{"compound": "FeRhCoSi", "space_group": "F-43m", "system": "+1% uniaxial strain along [001]", "method": "rev-vdW-DF2", "net magnetic moment [μB/atom]": 1.2}
{"compound": "MnCo", "space_group": "Pm3̄m, no. 221", "system": "ε_biax = +3.6% in the (110) plane, all other strains zero", "method": "r2SCAN meta-GGA", "net magnetic moment [μB/atom]": 2.0}
{"compound": "MnSnS4", "space_group": "P2/m", "system": "+4.5% shear strain between [010] and [001]", "method": "rVV10", "net magnetic moment [μB/atom]": 0.5}
{"compound": "hexagonal InFeO₃", "system": "P = 3 GPa", "method": "LDA (VWN)", "remark": "not the ground state", "net magnetic moment [μB/atom]": 0.5}
{"compound": "FeCuN", "space_group": "P4/nmm, no. 129", "system": "P = 12 GPa", "method": "GGA-PBEsol", "net magnetic moment [μB/atom]": 0.5}
{"compound": "CsCl-type CoSi", "space_group": "Pm3̄m, no. 221", "method": "r2SCAN meta-GGA", "net magnetic moment [μB/atom]": 0.5}
{"compound": "Pt₃Ni₂Au", "space_group": "P4/mmm, no. 123", "system": "P = 7.5 GPa", "method": "PBEsol+SOC", "net magnetic moment [μB/atom]": 0.3}
{"compound": "NbCoGa2", "space_group": "P4/mmm", "system": "-3% uniaxial strain along [100]", "method": "HSE06 hybrid DFT", "net magnetic moment [μB/atom]": 0.3}
{"compound": "Eu₂Ag₂Al", "space_group": "Immm, no. 71", "method": "GGA-PBEsol", "net magnetic moment [μB/atom]": 2.8}
{"compound": "TiCo₅", "space_group": "Cmmm, no. 65", "method": "r2SCAN meta-GGA", "remark": "doubtful", "net magnetic moment [μB/atom]": 1.1}
{"compound": "TiMnTe4", "space_group": "P-3m1", "system": "at 2 GPa", "method": "rVV10", "net magnetic moment [μB/atom]": 0.5}
{"compound": "MnPd2In", "space_group": "Fm-3m", "method": "LAK", "net magnetic moment [μB/atom]": 1.1}
{"compound": "GdIr₂Ga₂", "space_group": "I4/mmm, no. 139", "system": "+2% [001] uniaxial strain", "method": "WC", "net magnetic moment [μB/atom]": 1.4}
{"compound": "hexagonal FeTe", "space_group": "P6₃/mmc, no. 194", "method": "PBEsol+SOC", "net magnetic moment [μB/atom]": 0.7}
{"compound": "L12 PtNi₃", "system": "-2% equibiaxial strain in (110)", "method": "MGGAC", "net magnetic moment [μB/atom]": 0.7, "measured": "unstrained PtNi3 (Cu3Au type, Pm-3m): saturation moment per atom = 0.415 μB (0 K, ordered state)"}
{"compound": "VNiC", "space_group": "P6̄2m, no. 189", "system": "keeping the TiNiC lattice", "method": "LDA+SOC", "net magnetic moment [μB/atom]": 0.0}